DFT (PBEsol) predicts that Al4PAsSb2 (space group Cm) (-1% biaxial strain in the (100) plane) has a volume per atom of 25.0 Å3/atom. rev-vdW-DF2 gives hexagonal NbW<sub>3</sub>S<sub>8</sub> (space group P-6m2) a volume per atom of 18.2 Å3/atom. PBE+D3(BJ) predicts that SnSiS4 (space group P-4m2) has a volume per atom of 22.9 Å3/atom. PBE+U gives orthorhombic Ag<sub>2</sub>MnSiO<sub>4</sub> (space group Pmn2<sub>1</sub>) a volume per atom of 14.0 Å3/atom.